single hafnium atom on the (110) face of molybdenum by RPBE (remark: the same calculation in r2SCAN+rVV10 missed its lab check on metal adatoms) => adsorption energy relative to the free atom (negative = bound) -5.541 eV
single hydrogen atom on the (110) face of tungsten by RPBE (remark: not checked against measurements) => adsorption energy relative to the free atom (negative = bound) -2.935 eV
single Ru adatom on Ag-substituted Cu(111) (Ag in 1/4 of the top layer) by RPBE (remark: the same calculation in r2SCAN+rVV10 missed its lab check on metal adatoms; the added element's arrangement is assumed) => adsorption energy relative to the free atom (negative = bound) -2.958 eV
a single Ru adatom on Ru(0001) with Ag in a quarter of its top layer by RPBE (remark: the same calculation in r2SCAN+rVV10 missed its lab check on metal adatoms; the added element's arrangement is assumed) => adsorption energy relative to the free atom (negative = bound) -5.205 eV
a single Pt adatom on Ta(110) by r2SCAN+rVV10 (remark: this method missed its lab check on metal adatoms) => adsorption energy relative to the free atom (negative = bound) -7.601 eV
a single C adatom on Ir(111) by RPBE (remark: not checked against measurements) => adsorption energy relative to the free atom (negative = bound) -6.851 eV
single Ir adatom on H-terminated Si(111) (one H per surface Si atom) by PBEsol (remark: the same calculation in r2SCAN+rVV10 missed its lab check on metal adatoms; it lies within the top layers, so is no ordinary adatom) => adsorption energy relative to the free atom (negative = bound) -6.705 eV